First-principles data

At the r²SCAN+rVV10 and r²SCAN level, ordered Ga₀.₇₅Al₀.₂₅Sb in P4̄3m shows a highest thickness-shear piezoelectric coupling K² of 0.6 %, a largest thin-film piezoelectric coefficient e_31,f of 0.18 C/m² and a highest figure of merit for piezoelectric energy harvesting of 0.3 GPa.

According to r²SCAN+rVV10 and r²SCAN, TiS₂ in P6₃mc has a highest thickness-shear piezoelectric coupling K² of 0.1 %, a largest thin-film piezoelectric coefficient e_31,f of 0.06 C/m² and a highest figure of merit for piezoelectric energy harvesting of 0.01 GPa.

According to r²SCAN, Hg₂CdZnS₄ in I4̄2m has a highest thickness-shear piezoelectric coupling K² of 7.3 %, a largest thin-film piezoelectric coefficient e_31,f of 0.59 C/m² and a highest figure of merit for piezoelectric energy harvesting of 2.6 GPa.

According to r²SCAN+rVV10 and r²SCAN, AgAlSe₂ in P4̄m2 has a highest thickness-shear piezoelectric coupling K² of 1.5 %, a largest thin-film piezoelectric coefficient e_31,f of 0.19 C/m² and a highest figure of merit for piezoelectric energy harvesting of 0.46 GPa.

At the r²SCAN+rVV10 and r²SCAN level, Al2Te2Se in Imm2 shows a highest thickness-shear piezoelectric coupling K² of 3.3 %, a largest thin-film piezoelectric coefficient e_31,f of 0.17 C/m² and a highest figure of merit for piezoelectric energy harvesting of 0.37 GPa.

At the r²SCAN level, SrAg₂GeSe₂S₂ in C2 shows a highest thickness-shear piezoelectric coupling K² of 3.6 %, a largest thin-film piezoelectric coefficient e_31,f of 0.47 C/m² and a highest figure of merit for piezoelectric energy harvesting of 1.5 GPa.

According to r²SCAN, SrYAl₃O₇ in Cmm2 has a highest thickness-shear piezoelectric coupling K² of 11.8 %, a largest thin-film piezoelectric coefficient e_31,f of 0.85 C/m² and a highest figure of merit for piezoelectric energy harvesting of 7.1 GPa.

According to r²SCAN, La₂NTeF in I4̄m2 has a highest thickness-shear piezoelectric coupling K² of 5.5 %, a largest thin-film piezoelectric coefficient e_31,f of 0.82 C/m² and a highest figure of merit for piezoelectric energy harvesting of 2.1 GPa.

At the r²SCAN+rVV10 and HSE06 level, ZnMnAl₄Se₈ in P4̄ shows a highest thickness-shear piezoelectric coupling K² of 0.6 %, a largest thin-film piezoelectric coefficient e_31,f of 0.14 C/m² and a highest figure of merit for piezoelectric energy harvesting of 0.26 GPa.

According to r²SCAN+rVV10 and r²SCAN, MgBeTe₂ in Pmn2₁ has a highest thickness-shear piezoelectric coupling K² of 0.2 %, a largest thin-film piezoelectric coefficient e_31,f of 0.07 C/m² and a highest figure of merit for piezoelectric energy harvesting of 0.06 GPa.

At the r²SCAN+U and HSE06 level, SrV₄O₁₀ in Cm shows a highest thickness-shear piezoelectric coupling K² of 6.9 %, a largest thin-film piezoelectric coefficient e_31,f of 1.64 C/m² and a highest figure of merit for piezoelectric energy harvesting of 7.9 GPa.

At the r²SCAN+rVV10 and r²SCAN level, Cu₂MgSnTe₄ in I4̄2m shows a highest thickness-shear piezoelectric coupling K² of 0.1 %, a largest thin-film piezoelectric coefficient e_31,f of 0.07 C/m² and a highest figure of merit for piezoelectric energy harvesting of 0 GPa.

According to r²SCAN, BiNb3(PO4)6 in R3 has a highest thickness-shear piezoelectric coupling K² of 0.3 %, a largest thin-film piezoelectric coefficient e_31,f of 0.22 C/m² and a highest figure of merit for piezoelectric energy harvesting of 0.45 GPa.

According to r²SCAN+U and HSE06, CuMg₂Co₃O₈ in R3m has a highest thickness-shear piezoelectric coupling K² of 0.3 %, a largest thin-film piezoelectric coefficient e_31,f of 0.18 C/m² and a highest figure of merit for piezoelectric energy harvesting of 0.27 GPa.

According to r²SCAN and HSE06, SrCuIrO6 in C2 has a highest thickness-shear piezoelectric coupling K² of 3.5 %, a largest thin-film piezoelectric coefficient e_31,f of 0.60 C/m² and a highest figure of merit for piezoelectric energy harvesting of 3.0 GPa.

At the r²SCAN+U and HSE06 level, FeInTeO₆ in P4₂nm shows a highest thickness-shear piezoelectric coupling K² of 0.2 %, a largest thin-film piezoelectric coefficient e_31,f of 0.20 C/m² and a highest figure of merit for piezoelectric energy harvesting of 0.33 GPa.

According to r²SCAN+U and HSE06, Mn₃SiS₂F₆ in C2 has a highest thickness-shear piezoelectric coupling K² of 8.7 %, a largest thin-film piezoelectric coefficient e_31,f of 0.48 C/m² and a highest figure of merit for piezoelectric energy harvesting of 2.7 GPa.

At the r²SCAN+U and HSE06 level, MgNiAl4O8 in R3m shows a highest thickness-shear piezoelectric coupling K² of 1.0 %, a largest thin-film piezoelectric coefficient e_31,f of 0.35 C/m² and a highest figure of merit for piezoelectric energy harvesting of 1.7 GPa.

At the r²SCAN+rVV10 and r²SCAN level, Ag₃NbTe₄ in P4̄3m shows a highest thickness-shear piezoelectric coupling K² of 2.1 %, a largest thin-film piezoelectric coefficient e_31,f of 0.16 C/m² and a highest figure of merit for piezoelectric energy harvesting of 0.35 GPa.

At the r²SCAN+rVV10 and r²SCAN level, BaAg2SiTeSe3 in P1 shows a highest thickness-shear piezoelectric coupling K² of 2.5 %, a largest thin-film piezoelectric coefficient e_31,f of 0.37 C/m² and a highest figure of merit for piezoelectric energy harvesting of 1.2 GPa.

At the r²SCAN+rVV10 and r²SCAN level, CdSnAsP in Cc shows a highest thickness-shear piezoelectric coupling K² of 0.2 %, a largest thin-film piezoelectric coefficient e_31,f of 0.13 C/m² and a highest figure of merit for piezoelectric energy harvesting of 0.1 GPa.

According to r²SCAN+rVV10 and r²SCAN, Ba₂LaInSe₅ in Cmc2₁ has a highest thickness-shear piezoelectric coupling K² of 1.8 %, a largest thin-film piezoelectric coefficient e_31,f of 0.29 C/m² and a highest figure of merit for piezoelectric energy harvesting of 0.77 GPa.

According to r²SCAN, CuSc₅S₈ in F4̄3m has a highest thickness-shear piezoelectric coupling K² of 0.1 %, a largest thin-film piezoelectric coefficient e_31,f of 0.08 C/m² and a highest figure of merit for piezoelectric energy harvesting of 0.05 GPa.

At the r²SCAN+U and HSE06 level, MgNiPdF₆ in P4₂nm shows a highest thickness-shear piezoelectric coupling K² of 0.0 %, a largest thin-film piezoelectric coefficient e_31,f of 0.03 C/m² and a highest figure of merit for piezoelectric energy harvesting of 0.01 GPa.